Simulation summary

* GaAl5SbAs5 (space group P3m1), -3% biaxial strain in the (0001) plane: HSE06 (remark: without LO-TO splitting) highest Γ-point phonon frequency 408 cm-1
* ScRhPt₂ (space group #123): TM formation enthalpy -0.88 eV per atom
* IrCuAl₂ (space group #67): r2SCAN (remark: doubtful) ρ(300 K) 24.6 micro-ohm cm
* Sr₃InO (space group #221), (001) biaxial strain, ε = -1%: AM05 DOS near E_F (about ±0.2 eV) 0.943 states/eV per atom, strain energy per atom 0.727 meV per atom, average in-plane stress (tensile positive) -0.434 GPa
* Pd₂AgZn (space group #123): HSE03 c13 119.8 GPa, c33 146.9 GPa, c44 75.13 GPa, ν (Hill average) 0.346, longitudinal acoustic velocity (polycrystalline average) 4.225 km s⁻¹, transverse wave speed c_T in a polycrystalline solid 2.048 km s⁻¹
* HInS₂ (space group #160): PBEsol+D3(BJ) direction-averaged hole mass m_h (harmonic mean) 0.873 m_e, c11 85.89 GPa, c12 37.25 GPa, c13 24.84 GPa, c33 100.3 GPa
* Pb₂BO₃Br (space group #150): LDA atomic volume 19.3 Å3/atom
* NaBrF₄ (space group #82): PBEsol average distance from each atom to its closest neighbor 1.962 Å, average distance from the Na site to its 4 nearest neighbors 2.225 Å
* Mg₃Cu₃S₄Te₂ (space group #156), at a pressure of 4 GPa: r2SCAN (remark: without LO-TO splitting) highest Γ-point phonon frequency 434 cm-1
* Ru₂Cu (space group #139): HSE06 DOS near E_F (about ±0.2 eV) 0.523 states/eV per atom, mean magnitude of the group velocity on the Fermi surface 6.386 10⁵ m/s
* Si5C (space group P-6m2), -2% uniaxial strain along [1-100]: PET-OMAD-S (machine-learned potential) strain energy per atom 2.878 meV per atom, stress along the uniaxial loading direction (positive for tension) -2.820 GPa
* TaCu₅ (space group #123): PET-MAD-S 1.6 (machine-learned potential) (remark: doubtful: it relaxed to a cell whose proportions differ from the given one's by over 8%) c44 100.3 GPa, ν (Hill average) 0.377, longitudinal acoustic velocity (polycrystalline average) 4.340 km s⁻¹, transverse wave speed c_T in a polycrystalline solid 1.932 km s⁻¹, Θ_D (elastic) 278.8 K
* ScZrP2 (space group P4/mmm): PBEsol (remark: without LO-TO splitting) highest Γ-point phonon frequency 349 cm-1
* Rb₂ThAu₂S₄ (space group #12): PBEsol atomic volume 25.3 Å3/atom
* Mg2C3 (space group Pnnm): DD-RSH-CAM+SOC calculated E_g 2.95 eV
* In₅AlAs₆ (space group #156), ε_[11̄00] = -2.25%, uniaxial: r2SCAN strain energy per atom 3.603 meV per atom, stress along the uniaxial loading direction (positive for tension) -1.847 GPa
* In₂BAl₂N₅ (space group #160): DSH calculated E_g 2.24 eV
* Cd₂Zn₅Se₇ (space group #160): Stillinger-Weber (force field) atomic volume 24.1 Å3/atom
* Nb₅Mo (space group #65): HSEsol calculated E_g 0.00 eV
* LaIr₂B₂N (space group #139): HSE06 atomic volume 12.6 Å3/atom
* Ge₆SiC (space group #156): r2SCAN formation enthalpy 0.33 eV per atom
* WCdInF₆ (space group #149): HSE06 (remark: doubtful: the cells may be in different spin or electronic states, so their differences needn't come from the stated change) lowest optical phonon frequency at Γ (imaginary shown as negative) -81.64 cm-1
* CaBi₂ZrO₆ (space group #146), at a pressure of 6 GPa: LDA atomic volume 13.7 Å3/atom
* CdI2-type HfSe₂, ε_[0001] = +1%, uniaxial: PET-OMat-S+D3(BJ) (machine-learned potential) atomic volume 24.5 Å3/atom